DFT results

| Formula | Space group | Method | Result |
|---|---|---|---|
| NaTl3MnCl6 | R-3c | r²SCAN+U+rVV10 | electric field gradient V_zz at Na -0.51 ×10²¹ V/m²; asymmetry parameter η of the Na EFG tensor 0.00; unsigned quadrupole coupling constant (QCC) of Na 1.29 MHz; highest NQR transition frequency for Na 0.645 MHz; electric field gradient V_zz at Tl -4.04 ×10²¹ V/m²; asymmetry parameter η of the Tl EFG tensor 0.78 |
| Y2ScRhPd2Sn3 | Amm2 | r2SCAN | electric field gradient V_zz at Y -0.84 ×10²¹ V/m²; asymmetry parameter η of the Y EFG tensor 0.44; electric field gradient V_zz at Sc 0.64 ×10²¹ V/m²; asymmetry parameter η of the Sc EFG tensor 0.37; unsigned quadrupole coupling constant (QCC) of Sc 3.42 MHz; highest NQR transition frequency for Sc 0.723 MHz |